Simulation summary

Compound, Case, Method, Remark, Result
"S-substituted InP (F-43m, 3.12% S occupancy on the P site, 6.1×10²⁰ cm⁻³)", "ordered neutral dopants, r2SCAN+rVV10 lattice parameters of the pristine host, spin-orbit coupling neglected", LAK on r²SCAN geometries, not checked against measurements; the Fermi level is uncertain; the sampled k-points may miss some valleys, Fermi energy measured from the bottom of the conduction band 0.870 eV
P63mc ZnO containing 2.6×10²¹ cm⁻³ of I_O substitutional defects (6.25% of O sites), "regularly spaced neutral dopants, constrained to the pristine r2SCAN cell, no SO coupling", LAK on r²SCAN geometries, not checked against measurements, EF − EC (undoped host with the same number of electrons in jellium) 1.746 eV
"7.6×10²⁰ cm⁻³ As-doped SiC (polytype 3C, F-43m, C-site dopant fraction 1.56%)", "regularly spaced neutral dopants, constrained to the pristine r2SCAN cell, no SO coupling", DFT (r2SCAN), not checked against measurements, electron Fermi energy (EF − Ec) from the unperturbed host band structure at the same carrier concentration 0.421 eV; DOS(EF) of the pristine host under equivalent rigid-band electron doping 2.9e+21 per eV per cm³
P-4m2 Si₃Ge with 2.5×10²⁰ Bi atoms/cm³ occupying 2.08% of the Ge positions, "ordered alloy supercell, periodic charge-neutral doping, pristine r2SCAN lattice constants, SOC not included", LAK on r²SCAN geometries, not checked against measurements; the sampled k-points may miss some valleys, Fermi energy measured from the bottom of the conduction band 0.232 eV
SiGe (F-43m) at 6.25% Bi occupancy of the Si site (1.5×10²¹ Bi atoms per cm³), "ordered alloy supercell, periodic charge-neutral doping, pristine r2SCAN lattice constants, SOC not included", HSE06 on r²SCAN geometries, not checked against measurements, electron Fermi energy (EF − Ec) from the unperturbed host band structure at the same carrier concentration 0.370 eV; DOS(EF) of the pristine host under equivalent rigid-band electron doping 6.8e+21 per eV per cm³
ZnO (P63mc) with Ga on 6.25% of the Zn sites (2.6×10²¹ cm⁻³), "periodic array of neutral dopants, at the undoped r2SCAN lattice, no spin-orbit coupling", LAK on r²SCAN geometries, not checked against measurements, EF − EC (undoped host with the same number of electrons in jellium) 1.746 eV
"4H-SiC:Sb (P63mc, [Sb] = 1.0×10²¹ cm⁻³, 2.08% of C sites)", "neutral dopant in a periodic supercell, hexagonal site with 4 Si neighbors, undoped r2SCAN lattice parameters, 3m site symmetry, without SOC", DFT (r2SCAN), "not checked against measurements; another form is close in energy, and other methods may prefer it; the Fermi level is uncertain", Fermi energy measured from the bottom of the conduction band 0.295 eV
3C polytype of SiC (F-43m) with tellurium substituting for 6.25% of the silicon at a dopant density of 3.0×10²¹ cm⁻³, "regularly spaced neutral dopants, constrained to the pristine r2SCAN cell, no SO coupling", TASK on r²SCAN geometries, not checked against measurements, EF − EC (undoped host with the same number of electrons in jellium) 1.538 eV
InGaZnO4 (R3m) with Hf on 25% of the In sites (3.1×10²¹ cm⁻³), "crystal with Ga and Zn in separate layers, periodic array of neutral dopants, at the undoped r2SCAN lattice, no spin-orbit coupling", HSE06 on r²SCAN geometries, not checked against measurements, EF − EC (undoped host with the same number of electrons in jellium) 2.116 eV
"Ge-doped InGaZnO₄ (R3m, 6.25% of Ga sites, 7.7×10²⁰ cm⁻³)", "host crystal with unmixed Ga and Zn layers at its undoped r2SCAN lattice constants, regularly spaced neutral dopants, without spin-orbit effects", LAK on r²SCAN geometries, not checked against measurements, Fermi energy measured from the bottom of the conduction band 0.974 eV
GaAs (F-43m) with Te on 6.25% of the As sites (1.4×10²¹ cm⁻³), "periodic array of neutral dopants, at the undoped r2SCAN lattice, no spin-orbit coupling", DFT (r2SCAN), not checked against measurements; the sampled k-points may miss some valleys, EF − EC (undoped host with the same number of electrons in jellium) 0.868 eV
"In₂O₃ (cubic, Ia-3) with a substitutional Sn content of 9.5×10²⁰/cm³ (3.12% of In lattice sites)", "periodic neutral impurity centers of point group -3, first coordination shell of 6 O, pristine r2SCAN lattice vectors, non-SOC calculation", DFT (r2SCAN), "not checked against measurements; another form is close in energy, and other methods may prefer it", Fermi energy measured from the bottom of the conduction band 1.202 eV
InGaZnO4 (R3m) with Si on 11.1% of the Zn sites (1.4×10²¹ cm⁻³), "crystal with Ga and Zn in separate layers, periodic array of neutral dopants, at the undoped r2SCAN lattice, no spin-orbit coupling", DFT (r2SCAN), not checked against measurements, electron Fermi energy (EF − Ec) from the unperturbed host band structure at the same carrier concentration 1.875 eV; DOS(EF) of the pristine host under equivalent rigid-band electron doping 3.1e+21 per eV per cm³
ZnO (P63mc) with Ge on 2.78% of the Zn sites (1.2×10²¹ cm⁻³), "periodic array of neutral dopants, at the undoped r2SCAN lattice, no spin-orbit coupling", DFT (r2SCAN), not checked against measurements, electron Fermi energy (EF − Ec) from the unperturbed host band structure at the same carrier concentration 1.677 eV; DOS(EF) of the pristine host under equivalent rigid-band electron doping 3.1e+21 per eV per cm³
P63mc ZnO containing 2.6×10²¹ cm⁻³ of In_Zn substitutional defects (6.25% of Zn sites), "regularly spaced neutral dopants, constrained to the pristine r2SCAN cell, no SO coupling", HSE06 on r²SCAN geometries, not checked against measurements, EF − EC (undoped host with the same number of electrons in jellium) 1.854 eV
"In₂O₃ (cubic, Ia-3) with a substitutional Zr content of 9.5×10²⁰/cm³ (3.12% of In lattice sites)", "periodic neutral impurity centers of point group 2, first coordination shell of 6 O, pristine r2SCAN lattice vectors, non-SOC calculation", DFT (r2SCAN), "not checked against measurements; another form is close in energy, and other methods may prefer it", electron Fermi energy (EF − Ec) from the unperturbed host band structure at the same carrier concentration 1.207 eV; DOS(EF) of the pristine host under equivalent rigid-band electron doping 1.6e+21 per eV per cm³